Computed values

[HSE06 hybrid DFT] HfO2 [Pca21], La on Hf's site next to Zr on Hf's site (remark: the host may rearrange around La_Hf–Zr_Hf(+1)): net spin moment (charge +1) = 2 μB